Relaxed structures from a DFT study of these cases, among others:
- the reaction 1/2 S2(g) → S(surface) on initially bare Au(100), after adsorbing 0.7 S per nm²
- the reaction S(g) → S(surface) on initially bare Au(100), after adsorbing 0.7 S per nm²
- the reaction H2S(g) → S(surface) + H2(g) on initially bare Au(100), after adsorbing 0.7 S per nm²
- the removal of one surface atom as Au(g) on initially bare Au(100), after adsorbing 0.7 S per nm²
- the removal of one surface atom as Au(g) on bare Au(100)
- the reaction 1/2 S2(g) → S(surface) on initially bare Au(100), after adsorbing 3.0 S per nm²
- the reaction S(g) → S(surface) on initially bare Au(100), after adsorbing 3.0 S per nm²
- the reaction H2S(g) → S(surface) + H2(g) on initially bare Au(100), after adsorbing 3.0 S per nm²

They can include metastable forms and reference structures, such as a clean host or a free molecule. Learned potentials proposed many of the starting structures, and made any amorphous part.

The surface at one coverage (Au80S), relaxed in r2SCAN+rVV10 with the first 32 atoms held:
81
Lattice="11.5975 0 0 0 11.5975 0 0 0 28" pbc="T T F"
Au 1.45 1.45 2
Au 4.349 1.45 2
Au 7.248 1.45 2
Au 10.148 1.45 2
Au 1.45 4.349 2
Au 4.349 4.349 2
Au 7.248 4.349 2
Au 10.148 4.349 2
Au 1.45 7.248 2
Au 4.349 7.248 2
Au 7.248 7.248 2
Au 10.148 7.248 2
Au 1.45 10.148 2
Au 4.349 10.148 2
Au 7.248 10.148 2
Au 10.148 10.148 2
Au 0 0 4.05
Au 2.899 0 4.05
Au 5.799 0 4.05
Au 8.698 0 4.05
Au 0 2.899 4.05
Au 2.899 2.899 4.05
Au 5.799 2.899 4.05
Au 8.698 2.899 4.05
Au 0 5.799 4.05
Au 2.899 5.799 4.05
Au 5.799 5.799 4.05
Au 8.698 5.799 4.05
Au 0 8.698 4.05
Au 2.899 8.698 4.05
Au 5.799 8.698 4.05
Au 8.698 8.698 4.05
Au 1.44 1.44 6.103
Au 4.358 1.44 6.103
Au 7.247 1.45 6.104
Au 10.149 1.45 6.104
Au 7.247 4.348 6.104
Au 10.149 4.348 6.104
Au 1.44 4.358 6.103
Au 4.359 4.359 6.103
Au 1.45 7.247 6.104
Au 4.349 7.247 6.104
Au 7.238 7.238 6.09
Au 10.159 7.237 6.09
Au 1.45 10.149 6.104
Au 4.348 10.149 6.104
Au 7.238 10.158 6.09
Au 10.159 10.158 6.09
Au 2.899 0.017 8.133
Au 0.018 2.899 8.133
Au 2.899 2.899 8.145
Au 5.781 2.899 8.132
Au 8.698 2.899 8.135
Au 2.9 5.781 8.133
Au 2.9 8.698 8.135
Au 8.698 8.698 8.08
Au 5.823 5.823 8.192
Au 8.698 5.823 8.158
Au 11.573 5.823 8.192
Au 5.823 8.698 8.158
Au 11.574 8.698 8.157
Au 5.823 11.573 8.192
Au 8.698 11.573 8.157
Au 11.573 11.573 8.192
Au 1.455 1.454 10.178
Au 4.344 1.454 10.178
Au 7.245 1.485 10.17
Au 10.151 1.485 10.17
Au 1.455 4.344 10.178
Au 4.344 4.344 10.178
Au 7.245 4.313 10.17
Au 10.152 4.313 10.17
Au 1.486 7.245 10.17
Au 4.313 7.245 10.17
Au 7.176 7.176 10.247
Au 10.221 7.177 10.247
Au 1.485 10.151 10.17
Au 4.313 10.151 10.17
Au 7.177 10.22 10.247
Au 10.219 10.219 10.246
S 8.697 8.696 11.531

The surface at one coverage (Au80S4), relaxed in r2SCAN+rVV10 with the first 32 atoms held:
84
Lattice="11.5975 0 0 0 11.5975 0 0 0 28" pbc="T T F"
Au 1.45 1.45 2
Au 4.349 1.45 2
Au 7.248 1.45 2
Au 10.148 1.45 2
Au 1.45 4.349 2
Au 4.349 4.349 2
Au 7.248 4.349 2
Au 10.148 4.349 2
Au 1.45 7.248 2
Au 4.349 7.248 2
Au 7.248 7.248 2
Au 10.148 7.248 2
Au 1.45 10.148 2
Au 4.349 10.148 2
Au 7.248 10.148 2
Au 10.148 10.148 2
Au 0 0 4.05
Au 2.899 0 4.05
Au 5.799 0 4.05
Au 8.698 0 4.05
Au 0 2.899 4.05
Au 2.899 2.899 4.05
Au 5.799 2.899 4.05
Au 8.698 2.899 4.05
Au 0 5.799 4.05
Au 2.899 5.799 4.05
Au 5.799 5.799 4.05
Au 8.698 5.799 4.05
Au 0 8.698 4.05
Au 2.899 8.698 4.05
Au 5.799 8.698 4.05
Au 8.698 8.698 4.05
Au 1.433 1.433 6.098
Au 4.365 1.433 6.098
Au 7.232 1.433 6.098
Au 10.164 1.433 6.098
Au 1.433 4.366 6.098
Au 4.365 4.366 6.098
Au 7.232 4.366 6.098
Au 10.164 4.366 6.098
Au 1.433 7.232 6.098
Au 4.365 7.232 6.098
Au 7.232 7.232 6.098
Au 10.164 7.232 6.098
Au 1.433 10.164 6.098
Au 4.365 10.164 6.098
Au 7.232 10.164 6.098
Au 10.164 10.164 6.098
Au 2.899 0.001 8.126
Au 8.697 0 8.125
Au 0 2.9 8.126
Au 2.899 2.9 8.058
Au 5.799 2.9 8.126
Au 8.698 2.9 8.058
Au 2.899 5.799 8.126
Au 8.697 5.799 8.126
Au 0 8.699 8.126
Au 2.899 8.698 8.058
Au 5.799 8.699 8.126
Au 8.698 8.698 8.058
Au -0.001 0.001 8.283
Au 5.798 0.001 8.283
Au -0.001 5.799 8.283
Au 5.798 5.799 8.283
Au 1.416 1.418 10.239
Au 4.38 1.418 10.239
Au 7.215 1.418 10.239
Au 10.179 1.418 10.239
Au 1.417 4.382 10.239
Au 4.38 4.382 10.239
Au 7.215 4.382 10.239
Au 10.179 4.381 10.239
Au 1.417 7.217 10.239
Au 4.38 7.217 10.239
Au 7.215 7.217 10.239
Au 10.179 7.217 10.239
Au 1.416 10.181 10.239
Au 4.38 10.181 10.239
Au 7.216 10.18 10.239
Au 10.178 10.18 10.239
S 2.898 2.9 11.576
S 8.697 2.9 11.576
S 2.898 8.699 11.576
S 8.697 8.698 11.576

The surface at one coverage (Au80S8), relaxed in r2SCAN+rVV10 with the first 32 atoms held:
88
Lattice="11.5975 0 0 0 11.5975 0 0 0 28" pbc="T T F"
Au 1.45 1.45 2
Au 4.349 1.45 2
Au 7.248 1.45 2
Au 10.148 1.45 2
Au 1.45 4.349 2
Au 4.349 4.349 2
Au 7.248 4.349 2
Au 10.148 4.349 2
Au 1.45 7.248 2
Au 4.349 7.248 2
Au 7.248 7.248 2
Au 10.148 7.248 2
Au 1.45 10.148 2
Au 4.349 10.148 2
Au 7.248 10.148 2
Au 10.148 10.148 2
Au 0 0 4.05
Au 2.899 0 4.05
Au 5.799 0 4.05
Au 8.698 0 4.05
Au 0 2.899 4.05
Au 2.899 2.899 4.05
Au 5.799 2.899 4.05
Au 8.698 2.899 4.05
Au 0 5.799 4.05
Au 2.899 5.799 4.05
Au 5.799 5.799 4.05
Au 8.698 5.799 4.05
Au 0 8.698 4.05
Au 2.899 8.698 4.05
Au 5.799 8.698 4.05
Au 8.698 8.698 4.05
Au 1.449 1.412 6.072
Au 4.349 1.417 6.103
Au 7.248 1.412 6.072
Au 10.147 1.417 6.103
Au 1.45 4.372 6.081
Au 4.349 4.357 6.055
Au 7.248 4.372 6.081
Au 10.148 4.357 6.055
Au 1.45 7.261 6.12
Au 4.349 7.277 6.103
Au 7.248 7.261 6.12
Au 10.148 7.277 6.103
Au 1.449 10.125 6.12
Au 7.248 10.125 6.12
Au 4.349 10.143 6.171
Au 10.147 10.143 6.171
Au 0.019 2.835 8.064
Au 2.879 2.835 8.064
Au 5.818 2.835 8.064
Au 8.678 2.835 8.064
Au 2.901 5.804 8.13
Au 5.796 5.804 8.129
Au 8.7 5.805 8.129
Au 11.595 5.804 8.13
Au 0.014 8.711 8.219
Au 2.884 8.711 8.219
Au 5.813 8.711 8.219
Au 8.683 8.711 8.219
Au 2.964 11.594 8.204
Au 5.733 11.594 8.204
Au 8.763 11.594 8.204
Au 11.531 11.595 8.204
Au 1.449 4.243 10.041
Au 4.349 4.177 9.989
Au 7.248 4.244 10.041
Au 10.147 4.177 9.989
S 1.449 0.385 10.141
S 7.247 0.385 10.141
Au 4.349 7.128 10.167
Au 10.148 7.128 10.167
Au 1.45 7.378 10.28
Au 7.248 7.377 10.28
Au 0.031 10.2 10.822
Au 2.867 10.2 10.822
Au 5.83 10.2 10.822
Au 8.665 10.2 10.822
S 4.348 8.783 11.883
S 10.147 8.784 11.882
S 4.35 3.075 12.142
S 10.149 3.075 12.142
Au 2.899 4.887 12.418
Au 5.798 4.89 12.418
Au 8.698 4.887 12.418
Au 11.596 4.889 12.418
S 1.451 6.686 12.611
S 7.25 6.686 12.612

The surface at one coverage (Au80S12), relaxed in r2SCAN+rVV10 with the first 32 atoms held:
92
Lattice="11.5975 0 0 0 11.5975 0 0 0 28" pbc="T T F"
Au 1.45 1.45 2
Au 4.349 1.45 2
Au 7.248 1.45 2
Au 10.148 1.45 2
Au 1.45 4.349 2
Au 4.349 4.349 2
Au 7.248 4.349 2
Au 10.148 4.349 2
Au 1.45 7.248 2
Au 4.349 7.248 2
Au 7.248 7.248 2
Au 10.148 7.248 2
Au 1.45 10.148 2
Au 4.349 10.148 2
Au 7.248 10.148 2
Au 10.148 10.148 2
Au 0 0 4.05
Au 2.899 0 4.05
Au 5.799 0 4.05
Au 8.698 0 4.05
Au 0 2.899 4.05
Au 2.899 2.899 4.05
Au 5.799 2.899 4.05
Au 8.698 2.899 4.05
Au 0 5.799 4.05
Au 2.899 5.799 4.05
Au 5.799 5.799 4.05
Au 8.698 5.799 4.05
Au 0 8.698 4.05
Au 2.899 8.698 4.05
Au 5.799 8.698 4.05
Au 8.698 8.698 4.05
Au 4.342 1.449 6.13
Au 7.23 1.442 6.078
Au 1.454 1.451 6.121
Au 10.145 1.452 6.08
Au 1.468 4.342 6.078
Au 4.356 4.348 6.13
Au 7.244 4.35 6.121
Au 10.151 4.351 6.08
Au 1.454 7.25 6.121
Au 4.342 7.247 6.13
Au 7.23 7.241 6.078
Au 10.145 7.25 6.08
Au 1.468 10.14 6.078
Au 4.356 10.147 6.13
Au 7.244 10.149 6.121
Au 10.151 10.15 6.08
Au 0.006 0.062 8.116
Au 11.581 2.831 8.145
Au 5.803 2.893 8.135
Au 8.691 2.961 8.116
Au 8.714 5.731 8.145
Au 2.895 5.792 8.135
Au 0.006 5.861 8.116
Au 11.581 8.63 8.145
Au 5.803 8.692 8.135
Au 8.691 8.76 8.116
Au 8.714 11.529 8.145
Au 2.895 11.591 8.135
Au 2.784 2.865 8.248
Au 5.914 5.764 8.248
Au 2.784 8.664 8.248
Au 5.914 11.563 8.248
Au 4.558 1.433 10.109
S 8.998 1.455 10.052
Au 4.141 4.333 10.109
S 11.298 4.354 10.053
Au 4.558 7.232 10.109
S 8.998 7.253 10.052
Au 4.141 10.132 10.109
S 11.298 10.153 10.053
Au 7.213 2.868 10.724
Au 1.485 5.768 10.724
Au 7.213 8.667 10.724
Au 1.485 11.566 10.724
Au 7.244 0.019 10.905
Au 1.455 2.918 10.905
Au 7.244 5.818 10.905
Au 1.455 8.717 10.905
S 2.951 1.353 11.849
S 5.747 4.253 11.849
S 2.951 7.152 11.849
S 5.747 10.051 11.849
Au 10.171 1.559 12.956
Au 10.125 4.458 12.956
Au 10.171 7.357 12.956
Au 10.125 10.257 12.957
S 8.37 0.126 13.127
S 0.33 3.025 13.127
S 8.37 5.925 13.128
S 0.33 8.824 13.127

The surface at one coverage (Au80S16), relaxed in r2SCAN+rVV10 with the first 32 atoms held:
96
Lattice="11.5975 0 0 0 11.5975 0 0 0 28" pbc="T T F"
Au 1.45 1.45 2
Au 4.349 1.45 2
Au 7.248 1.45 2
Au 10.148 1.45 2
Au 1.45 4.349 2
Au 4.349 4.349 2
Au 7.248 4.349 2
Au 10.148 4.349 2
Au 1.45 7.248 2
Au 4.349 7.248 2
Au 7.248 7.248 2
Au 10.148 7.248 2
Au 1.45 10.148 2
Au 4.349 10.148 2
Au 7.248 10.148 2
Au 10.148 10.148 2
Au 0 0 4.05
Au 2.899 0 4.05
Au 5.799 0 4.05
Au 8.698 0 4.05
Au 0 2.899 4.05
Au 2.899 2.899 4.05
Au 5.799 2.899 4.05
Au 8.698 2.899 4.05
Au 0 5.799 4.05
Au 2.899 5.799 4.05
Au 5.799 5.799 4.05
Au 8.698 5.799 4.05
Au 0 8.698 4.05
Au 2.899 8.698 4.05
Au 5.799 8.698 4.05
Au 8.698 8.698 4.05
Au 1.444 1.442 6.042
Au 7.243 1.441 6.042
Au 1.444 7.24 6.042
Au 7.243 7.24 6.042
Au 4.351 1.409 6.089
Au 10.15 1.409 6.089
Au 1.408 4.354 6.078
Au 7.207 4.353 6.078
Au 4.351 7.208 6.089
Au 10.15 7.208 6.089
Au 1.408 10.152 6.078
Au 7.207 10.152 6.078
Au 4.389 4.393 6.199
Au 10.188 4.393 6.199
Au 4.389 10.191 6.198
Au 10.188 10.191 6.199
Au 0.004 2.78 8.079
Au 5.803 2.78 8.078
Au 2.857 2.897 8.057
Au 8.656 2.896 8.056
Au 2.765 5.79 8.093
Au 8.563 5.789 8.093
Au 0.004 8.579 8.079
Au 5.803 8.579 8.078
Au 2.857 8.696 8.056
Au 8.656 8.695 8.056
Au 2.765 11.589 8.093
Au 8.564 11.588 8.093
S 0.783 0.781 9.432
S 6.582 0.781 9.432
S 0.783 6.579 9.432
S 6.582 6.58 9.432
Au 4.978 4.954 9.788
Au 10.776 4.955 9.788
Au 4.978 10.753 9.788
Au 10.777 10.753 9.788
S 3.547 3.216 10.299
S 9.344 3.217 10.299
S 3.546 9.015 10.299
S 9.345 9.016 10.299
Au 1.632 0.877 11.595
Au 7.43 0.878 11.595
Au 1.632 6.676 11.595
Au 7.43 6.676 11.595
Au 1.73 3.76 11.667
Au 7.527 3.761 11.666
Au 1.729 9.559 11.666
Au 7.528 9.559 11.666
Au 4.361 2.388 13.444
Au 10.16 2.389 13.444
Au 4.356 5.317 13.413
Au 10.156 5.316 13.413
Au 4.361 8.187 13.445
Au 10.16 8.187 13.444
Au 4.357 11.115 13.413
Au 10.155 11.116 13.412
S 0.341 3.865 13.517
S 6.138 3.864 13.517
S 0.34 9.663 13.516
S 6.14 9.663 13.517
S 2.557 0.942 13.709
S 8.356 0.944 13.709
S 2.557 6.742 13.709
S 8.356 6.741 13.709

The surface at one coverage (Au80S16), relaxed in r2SCAN+rVV10 with the first 32 atoms held:
96
Lattice="11.5975 0 0 0 11.5975 0 0 0 28" pbc="T T F"
Au 1.45 1.45 2
Au 4.349 1.45 2
Au 7.248 1.45 2
Au 10.148 1.45 2
Au 1.45 4.349 2
Au 4.349 4.349 2
Au 7.248 4.349 2
Au 10.148 4.349 2
Au 1.45 7.248 2
Au 4.349 7.248 2
Au 7.248 7.248 2
Au 10.148 7.248 2
Au 1.45 10.148 2
Au 4.349 10.148 2
Au 7.248 10.148 2
Au 10.148 10.148 2
Au 0 0 4.05
Au 2.899 0 4.05
Au 5.799 0 4.05
Au 8.698 0 4.05
Au 0 2.899 4.05
Au 2.899 2.899 4.05
Au 5.799 2.899 4.05
Au 8.698 2.899 4.05
Au 0 5.799 4.05
Au 2.899 5.799 4.05
Au 5.799 5.799 4.05
Au 8.698 5.799 4.05
Au 0 8.698 4.05
Au 2.899 8.698 4.05
Au 5.799 8.698 4.05
Au 8.698 8.698 4.05
Au 4.319 4.354 6.035
Au 7.274 1.434 6.071
Au 1.495 1.541 6.146
Au 4.358 1.482 6.093
Au 10.191 1.475 6.079
Au 1.465 4.423 6.146
Au 7.248 4.352 6.118
Au 10.216 4.387 6.097
Au 1.416 7.191 6.144
Au 4.259 7.239 6.104
Au 10.16 7.214 6.108
Au 1.443 10.134 6.074
Au 4.329 10.125 6.075
Au 7.235 10.13 6.093
Au 10.165 10.123 6.075
Au 7.168 7.217 6.163
Au 8.769 0.029 8.035
Au 2.884 0.048 8.095
Au 5.891 2.8 8.134
Au 8.746 2.945 8.11
Au 0.12 2.984 8.128
Au 5.571 5.813 8.083
Au 8.753 5.835 8.12
Au 8.708 8.646 8.102
Au 2.812 8.664 8.093
Au 11.533 8.675 8.147
Au 0.028 11.551 8.067
Au 5.791 11.573 8.13
Au 2.953 3.091 8.21
Au 5.735 8.728 8.169
S 3.703 5.074 9.477
Au 1.932 6.526 9.673
Au 7.266 4.48 9.918
Au 4.164 10.083 10.043
Au 4.399 1.358 10.053
Au 10.774 5.516 10.123
S 10.48 3.212 10.2
S 11.582 7.674 10.31
S 0.466 0.078 10.409
S 8.341 11.472 10.378
Au 7.446 9.33 10.486
S 6.771 7.137 10.758
Au 7.069 1.64 11.14
Au 0.974 2.445 11.065
Au 1.964 10.368 11.719
Au 4.885 8.127 11.794
S 3.116 2.022 11.938
Au 10.181 11.338 11.852
S 6.37 3.661 12.01
Au 3.815 4.198 12.425
Au 8.547 4.203 12.72
Au 8.083 7.127 12.676
Au 1.222 4.213 12.943
S 3.423 9.318 13.177
S 4.422 6.249 13.385
S 8.651 10.586 13.444
S 0.191 11.132 13.533
S 10.542 4.079 13.854
Au 2.485 7.353 14.129
Au 10.448 9.338 14.255
S 9.12 7.404 14.707
Au 11.125 6.171 14.785
S 1.693 5.307 14.999
S 0.598 8.2 15.368

The surface at one coverage (Au80S24), relaxed in r2SCAN+rVV10 with the first 32 atoms held:
104
Lattice="11.5975 0 0 0 11.5975 0 0 0 28" pbc="T T F"
Au 1.45 1.45 2
Au 4.349 1.45 2
Au 7.248 1.45 2
Au 10.148 1.45 2
Au 1.45 4.349 2
Au 4.349 4.349 2
Au 7.248 4.349 2
Au 10.148 4.349 2
Au 1.45 7.248 2
Au 4.349 7.248 2
Au 7.248 7.248 2
Au 10.148 7.248 2
Au 1.45 10.148 2
Au 4.349 10.148 2
Au 7.248 10.148 2
Au 10.148 10.148 2
Au 0 0 4.05
Au 2.899 0 4.05
Au 5.799 0 4.05
Au 8.698 0 4.05
Au 0 2.899 4.05
Au 2.899 2.899 4.05
Au 5.799 2.899 4.05
Au 8.698 2.899 4.05
Au 0 5.799 4.05
Au 2.899 5.799 4.05
Au 5.799 5.799 4.05
Au 8.698 5.799 4.05
Au 0 8.698 4.05
Au 2.899 8.698 4.05
Au 5.799 8.698 4.05
Au 8.698 8.698 4.05
Au 10.144 4.421 6.005
Au 1.433 7.318 6.02
Au 1.522 10.168 6.044
Au 1.42 1.355 6.086
Au 4.392 1.355 6.06
Au 10.065 1.396 6.085
Au 1.507 4.226 6.104
Au 4.252 4.281 6.119
Au 7.338 4.252 6.09
Au 4.369 7.172 6.144
Au 7.269 7.269 6.078
Au 4.365 10.146 6.073
Au 10.08 10.122 6.051
Au 7.279 10.167 6.077
S 0.121 5.805 7.405
S 5.763 4.003 7.915
Au 6.279 1.758 8.018
S 2.848 1.543 8.206
Au 9.829 8.29 8.238
S 11.514 9.905 8.19
S 7.057 11.188 8.239
S 9.8 2.281 8.332
S 8.085 6.801 8.256
Au 8.923 4.565 8.445
Au 1.975 8.757 8.418
S 4.025 7.682 8.467
Au 0.569 2.216 8.557
Au 5.407 9.569 8.569
Au 1.594 4.974 8.994
Au 2.982 11.409 9.736
Au 8.95 0.603 9.863
Au 0.061 11.303 10.047
S 3.058 4.588 10.767
S 6.034 6.638 10.948
S 11.497 6.739 10.879
S 8.709 4.371 10.969
Au 4.373 2.673 11.12
Au 7.211 2.606 11.205
Au 7.322 8.553 11.231
Au 10.159 8.617 11.222
S 5.734 0.826 11.346
Au 1.464 8.381 11.327
Au 1.607 2.882 11.469
Au 4.55 8.345 11.462
S 8.699 10.425 11.474
Au 10.193 2.726 11.631
S 3.02 10.069 11.656
S 0.205 1.095 11.914
Au 2.961 5.896 12.719
Au 0.007 5.561 12.879
Au 8.73 5.719 12.887
Au 5.912 5.56 12.981
Au 5.831 11.507 13.475
Au 2.995 11.308 13.629
Au 8.722 11.451 13.553
Au 0.111 11.469 13.855
S 2.997 6.768 14.85
Au 1.561 2.77 15.025
Au 10.187 2.79 15.029
S 0.091 4.55 14.954
S 8.726 6.706 14.968
Au 7.308 8.531 15.012
Au 4.453 8.56 14.974
Au 4.425 2.757 15.091
Au 7.275 2.786 15.105
S 5.825 4.59 15.069
Au 1.509 8.51 15.103
Au 10.182 8.484 15.127
S 2.983 1.005 15.534
S 8.739 1.043 15.52
S 5.898 10.314 15.46
S 0.032 10.174 15.742
